[GW (G0W0@HSE06)] beta-Y2Si2O7 (C2/m), Cd substituting for Si, 1 in 6 (remark: doubtful): calculated widest gap near the Fermi level = 3.242 eV
[HSE06 hybrid DFT] stannite Cu2ZnSnS4, zinc-site selenium, 1 in every 4 substituted: calculated widest gap near the Fermi level = 1.309 eV, calculated gap between filled and empty levels = 1.309 eV
[WC] Ga2Sn2Bi (I4/mmm), (101) surface, 7.5 Å film: surface energy = 0.47 J/m²
[r2SCAN+D3(BJ)] Ti4SiN2 (Cmcm), nitrogen-site carbon, 1 in every 12 substituted: density of states within about 0.4 eV of the Fermi level = 0.475 states/eV per atom
[HSE06 hybrid DFT] (110)-oriented BaSr2Zn surface (P4/mmm), thickness t = 8.4 Å (remark: doubtful: it includes the strain energy of another functional's geometry): surface energy = 0.35 J/m²
[r2SCAN+SOC] (100)-oriented Ta2VRu5 surface (Pbam), thickness t = 10.7 Å: work function = 4.08 eV
[HSE06 hybrid DFT] AgGa2Se4 (P-42m): density of states within about 0.4 eV of the Fermi level = 0.375 states/eV per atom
[r2SCAN meta-GGA] (11-20)-oriented Na2ThF6 surface (P-31m), thickness t = 5.6 Å: ionization potential = 8.39 eV
[r2SCAN meta-GGA] YMn2B2 (I4/mmm), (100) surface, 3.4 Å film: net moment = 1.52 μB per atom
[HSE12+SOC] CaCuBi (P63mc), (10-10) surface, 4.0 Å film (remark: doubtful: this k-mesh is coarse for a metal): ionization potential = 3.95 eV
[MACE-MPA-0 (machine-learned potential)] Ba2Cu3BiO6 (P4/mmm), neutral Cu vacancy (10-fold site), 48-atom cell, from the pure elements: defect formation energy = 1.12 eV
[HSE06 hybrid DFT] Cd2STe (Pmc21), (010) surface, 22.5 Å film: mean distance to the nearest neighbour = 2.623 Å, distance between the film's outermost nuclei = 20.76 Å, shortest distance between two atoms = 2.560 Å